crystal & symmetry & case & theory & remark & result \\
\hline
aqueous ligand substitution [CrCl₃(H₂O)₃] + Cl⁻ → [CrCl₄(H₂O)₂]⁻ + H₂O & - & - & ωB97M-V/SMD//B3LYP-D4 with 12 explicit outer waters & this method missed its lab check; the method's mean absolute error on like measurements is 1.8 log units & log10 of the binding constant at 25 °C -2.5; standard Gibbs energy of reaction at 25 °C 14.3 kJ/mol \\
bare cubic TaN(100), distorted & - & C atom (bonded to H and 2 C, and to Ta of the surface; C-C 1.49 Å, C-surface Ta 2.32 Å) of intact adsorbed pyridine, coverage 0.65 per nm² & RPBE ΔSCF on r2SCAN+rVV10 geometries & its lab check passed, but had no case like this; the thin slab distorts; the surface is metastable, as it has a lower form; the slab is probably too thin, so it may be 0.4 eV off & core-level C 1s binding energy (from the Fermi level, calibrated to one measured line) 284.27 eV \\
bare HfO₂(1̄11) slab of the monoclinic polymorph & - & reaction Hf(NEtMe)4 → Hf(NEtMe)3* + NEtMe* (dissociative adsorption), 1.31 nm² cell & r2SCAN+rVV10 & - & length of the new Hf-O bond in the product 2.00 Å; length of the new N-Hf bond in the product 2.12 Å \\
SiH2(NHtBu)2 adsorbed on hydroxylated anatase TiO2(001), with 4.7 terminal OH per nm² & - & coverage 0.39 per nm², reacted: its Si on 1 O, rearranged, and in the adsorbate 1 Si-H bond opened and 1 N-H bond formed & r2SCAN+rVV10 & not checked against measurements; electrons probably enter the slab's conduction band, so it's sensitive to the cell and method; the real surface's reconstruction is left out; other products may be lower & reactive adsorption energy from the gas (negative if exothermic) -1.68 eV \\
Ni₂Si(100) slab & Pnma & outer planes as cut: Si/Ni/Ni/Ni at depths of 0.0/0.2/0.9/1.3 Å, axes: 5.0 × 3.7 × 7.0 Å & r2SCAN+rVV10//rev-vdW-DF2 & not checked against measurements & surface energy 2.87 J/m² \\
reaction AlF* + H* → Al* + HF* on Al/Ir-terminated IrAl(110) & - & - & r2SCAN+rVV10//rev-vdW-DF2 & this method puts whole depositions too far uphill & reaction energy (each species adsorbed separately) 2.84 eV \\
Al-doped wurtzite ZnO with Al on 12.5% of cation sites and charge-compensating vacancies on 6.25% of cation sites & - & stress-free, one quasi-random Zn39Al6O48 cell, single domain & r2SCAN+rVV10 & - & clamped-ion piezoelectric constant e33 -0.58 C/m²; internal-strain part of the piezoelectric constant e33 1.93 C/m²; clamped-ion elastic constant C33 314 GPa \\
a bilayer of WSSe (Se-W-S from the bottom) on WSSe (S-W-Se from the bottom) in AbA CbC stacking & - & sites lettered from the bottom, anions in capitals & rev-vdW-DF2 & not checked against measurements & interlayer shear mode of rigid layers 9.0 cm-1; interlayer breathing mode of rigid layers 24.8 cm-1 \\
aqueous complex-formation reaction Ag(H₂O)₄⁺ + C₅H₇O₂⁻ = Ag(C₅H₇O₂)(H₂O)₂⁰ + 2 H₂O & - & ligand, in any protonation state: acetylacetonate & PBE0-D3(BJ)/SMD//B3LYP-D4 with 12 explicit outer waters & the same calculation in ωB97M-V/SMD missed its lab check; the method's mean absolute error on like measurements is 2.2 log units & log10 of the binding constant at 25 °C 4.4 \\
bare amorphous InGaZnO4 & - & C atom (in C2H5Zn; bonded to 3 H and C) of reacted ZnEt2 (split into C2H5Zn (on O) and C2H5 (on In)), coverage 0.86 per nm² & r2SCAN ΔSCF on r2SCAN+rVV10 geometries & not checked against measurements; one small patch, and a learned potential made the glass; other products may be lower & core-level C 1s binding-energy shift (relative to C bonded to 3 H and C in gaseous ZnEt2) -0.75 eV; initial-state part of the C 1s shift (relative to C bonded to 3 H and C in gaseous ZnEt2) 0.41 eV; final-state (screening) part of the C 1s shift (relative to C bonded to 3 H and C in gaseous ZnEt2) -1.16 eV \\
CH₃CH + O → CH₂CH + OH reaction with all species adsorbed on Ru(101̄1) & - & - & RPBE//rev-vdW-DF2 & - & activation barrier from the separately adsorbed reactants 1.48 eV \\
amorphous SiO2 with one OH group to six Si (modelled as Si36O75H6) & - & reaction Si-OH + HF → Si-F + H2O of one molecule with one Si-OH bond, at one 1.62 Å bond picked for a low transition state, with the attacked Si bonded to 4 O, and the leaving O to 1 H and 1 Si at an angle of 118° to the bond & PBE0-D3(BJ) on r2SCAN+rVV10 geometries & barely checked against measurements; the glass is a bond-switching model; probably about 0.2 eV too low, to judge by coupled cluster on molecules; the highest of 2 saddles & transition-state energy (relative to the free gas and the empty glass) 0.47 eV; activation barrier (from the molecule's lowest state beside the bond) 0.97 eV \\